| formula | case | theory | remark | result |
|---|---|---|---|---|
| splitting of an adsorbed H2 molecule into 2 H adatoms on Ir(111) | - | r²SCAN+rVV10//rev-vdW-DF2 | the same calculation in rev-vdW-DF2 missed its lab check; a stray imaginary mode, so a lower structure may lie near; the saddle is mainly another motion than the bond's breaking | barrier height from the adsorbed reactant to the transition state 0.00 eV; energy of the activated complex relative to the reactant in the gas phase -0.06 eV |
| an isolated pair of neutral He and Y atoms | lowest electronic state found, the interaction energy over the bare nuclei's repulsion | scalar-relativistic r²SCAN | not checked against measurements | φ(r = 1.3 Å) 0.00847; φ(r = 1.4 Å) 0.00612; φ(r = 1.5 Å) 0.00440; φ(r = 1.6 Å) 0.00316; φ(r = 1.8 Å) 0.00169; φ(r = 2 Å) 0.00102 |
| fluorinated monoclinic HfO2(-111), with 18.3 F per nm² | ligand transfer F* + Zn(C2H5)2 → C2H5* + ZnF(C2H5), which hands C2H5 to a top Hf atom (originally bonded to 5 F and 3 O), 1.31 nm² cell | HSE06-D3(BJ)//r²SCAN+rVV10 | not checked against measurements; the starting site has a lower form; the surface is metastable, as it has a lower form | adsorption energy of the reactant in the initial state, negative when bound -0.65 eV; reaction energy from the separated reactants to the separated products 0.95 eV; E(adsorbed products) − E(separated reactants) -0.72 eV; energy change on desorption of the gaseous product 1.67 eV |
| polar orthorhombic Hf0.5Zr0.5O2 (space group 29) with a cation-site Sn fraction of 18.8% | σ = 0, single SQS configuration, Hf13Zr13Sn6O64 | DFT-LDA | not checked against measurements; uncertain, as one strain is very soft | B_VRH 190 GPa; Hill shear modulus, GH 105 GPa |